[LAK ΔSCF on r²SCAN geometries] a-In–Ga–Zn–O with cation ratio In:Ga:Zn = 1:1:4, O atom (of those within 4 Å) whose 1s level changes most at an O vacancy holding one H (charge +1) (remark: not checked against measurements; a learned potential made the glass; without the cell's charged background, about 0.2 eV higher per unit of positive charge; some sites include a lasting rearrangement of the glass): core-level O 1s binding-energy shift (relative to its element's mean in the defect-free film, mean over 12 sites) = 0.23 eV, core-level O 1s binding-energy shift (relative to its element's mean in the defect-free film, lowest of 12 sites) = -0.81 eV, core-level O 1s binding-energy shift (relative to its element's mean in the defect-free film, highest of 12 sites) = 0.83 eV, core-level O 1s binding-energy shift (relative to its element's mean in the defect-free film, mean over the 3 sites where it's bonded to 1 Ga and 3 Zn) = 0.21 eV, core-level O 1s binding-energy shift (relative to its element's mean in the defect-free film, mean over the 3 sites where it's bonded to 2 In and 2 Zn) = 0.47 eV, core-level O 1s binding-energy shift (relative to its element's mean in the defect-free film, mean over the 3 sites where it's bonded to 4 Zn) = 0.21 eV
[r²SCAN ΔSCF] β-silicon nitride (P63/m, hexagonal), magnesium-for-silicon substitution paired with oxygen in an interstitial position (Mg_Si–O_i), charge -2, atom: O with 1 N at 1.51 Å and 1 Mg at 2.04 Å, part of the defect (remark: such values missed their lab check): core-level O 1s binding-energy shift (relative to O on N's site at charge +1) = -4.82 eV, initial-state part of the O 1s shift (relative to O on N's site at charge +1) = -4.58 eV, final-state (screening) part of the O 1s shift (relative to O on N's site at charge +1) = -0.24 eV
[HSE06 ΔSCF on r²SCAN geometries] α-quartz silica, carbon-for-oxygen substitution paired with hydrogen in an interstitial position (C_O–H_i), charge -1, atom: O with 2 Si at 1.59 to 1.66 Å, 2.9 Å from the defect (remark: such values missed their lab check): core-level O 1s binding-energy shift (relative to the perfect crystal) = -1.61 eV
[PBEsol ΔSCF on HSE06 geometries] amorphous Al2O3 on amorphous In3GaZn2O8, O atom (bonded to 2 Al at 1.75 to 1.91 Å and 1 In at 2.21 Å; 2.5 Å from the defect's centre; 0.9 Å into the amorphous Al2O3 from the interface) at an O vacancy (charge 0; 0.1 Å into the amorphous In3GaZn2O8 from the interface) in a stack (remark: atoms' shifts narrowly missed their lab check; one small model of the interface; not converged with the cell's size): core-level O 1s binding-energy shift (relative to the same atom without the defect) = 0.40 eV, initial-state part of the O 1s shift (relative to the same atom without the defect) = 0.72 eV, final-state (screening) part of the O 1s shift (relative to the same atom without the defect) = -0.32 eV